First-principles data

BaAlSiF (P4/nmm, #129) | r2SCAN+D4+SOC | energy of formation: -1.8 eV per atom
MgCd3Te4 (Cm, #8) | LDA (remark: doubtful: it includes the strain energy of another functional's geometry) | energy of formation: -0.4 eV per atom
Au4Ag4Sn (I4/mmm) | OFR2 (remark: doubtful: it includes the strain energy of another functional's geometry) | energy of formation: -0.1 eV per atom
K2SbBr5 (C2) | r²SCAN | energy of formation: -1.4 eV per atom